Simulation summary

RbMg4Bi2As [P4/mmm] was studied in r2SCAN+rVV10, where its occupation n_4s per As atom equals 1.8, its occupied As 4s band center relative to the valence band maximum equals -11.02 eV, its occupation n_4p per As atom equals 5.0 and its occupied As 4p band center relative to the valence band maximum equals -3.04 eV.

Zr3Rh2PtZn3 [P-62m] was studied in r²SCAN, where its occupation n_4d per Zr atom equals 3.2, its normalized first moment of the occupied Zr 4d projected density of states about EF equals -2.40 eV, its occupation n_4d per Rh atom equals 8.4, its normalized first moment of the occupied Rh 4d projected density of states about EF equals -2.98 eV, its occupation n_5d per Pt atom equals 9.2 and its normalized first moment of the occupied Pt 5d projected density of states about EF equals -3.67 eV.